Simulation summary

At the r²SCAN with half a core hole level, an O atom (neighbours Ga at 1.88 Å (which has 4 O), Zn at 2.06 Å (6 O), Ga at 2.15 Å (5 O), In at 2.18 Å (5 O)) in InGaZnO4 with an amorphous structure (pristine structure from quench run 7, 1 eV line broadening, absolute energy scale set by the measured peak of ZnO) (remark: such values missed their lab check; a learned potential made the glass) shows a location of the 5th of 5 maxima in the O K-edge absorption cross-section of 546.8 eV.

According to r²SCAN with half a core hole, an O atom (neighbours Ga at 1.94 Å (which has 5 O), Zn at 1.96 Å (4 O), In at 2.21 Å (6 O), In at 2.25 Å (5 O); 2.45 Å from the defect) at an O vacancy (charge 0; the missing O was bonded to 3 In and 1 Zn; nearest metals In at 1.9 Å, In at 2.2 Å, Zn at 2.3 Å, In at 2.3 Å and Zn at 3.2 Å) in a-InGaZnO (In:Ga:Zn = 4:2:3) (broadened by 1 eV, energy scale aligned to the experimental peak of ZnO) (remark: such values missed their lab check; a learned potential made the glass; it may ionize in a larger cell) has a location of the 5th of 5 maxima in the O K-edge absorption cross-section of 546.5 eV.

At the r²SCAN with half a core hole level, an O atom (of a hydroxyl; neighbours In at 2.20 Å (which has 5 O), In at 2.21 Å (5 O), In at 2.62 Å (6 O); H at 0.995 Å; 1.0 Å from the defect) at interstitial H (charge +1; as a hydroxyl; nearest metals In at 2.6 Å, In at 2.7 Å, In at 2.8 Å, In at 2.9 Å and In at 3.1 Å) in amorphous In2O3 (1 eV broadening, energy scale calibrated to ZnO's measured peak) (remark: such values missed their lab check; a learned potential made the glass) shows a location of the 5th of 5 maxima in the O K-edge absorption cross-section of 545.1 eV.

According to LAK with a full core hole on r²SCAN geometries, an O atom (neighbours Zn at 1.89 Å (which has 4 O), In at 2.05 Å (5 O), In at 2.07 Å (6 O)) in a-InGaZnO (In:Ga:Zn = 2:2:1) (pristine structure from quench run 2, 1 eV line broadening, absolute energy scale set by the measured peak of ZnO) (remark: such values missed their lab check; a learned potential made the glass) has a location of the 5th of 5 maxima in the O K-edge absorption cross-section of 542.4 eV.

According to r²SCAN with a full core hole, an O atom (neighbours Ga at 1.97 Å (which has 5 O), Zn at 2.12 Å (5 O), In at 2.19 Å (5 O), In at 2.23 Å (6 O)) in a-InGaZnO (In:Ga:Zn = 4:1:1) (pristine structure from quench run 4, 1 eV line broadening, absolute energy scale set by the measured peak of ZnO) (remark: such values missed their lab check; a learned potential made the glass) has a location of the 5th of 5 maxima in the O K-edge absorption cross-section of 544.7 eV.